DFT results

At the r²SCAN + T-matrix and Boltzmann transport level, sulfur replacing carbon (SC) in 3C-silicon carbide [F-43m, cubic] (charge +2, no free-carrier scattering) (remark: this method missed its lab check on dopants that give free carriers; the defect's scattering is probably a little low; may not be converged in the phonon mesh) shows a defect concentration for a 10% reduction in lattice thermal conductivity at 300 K of 9.7e+18 per cm³ and a defect concentration for a 50% reduction in lattice thermal conductivity at 300 K of 2.6e+20 per cm³.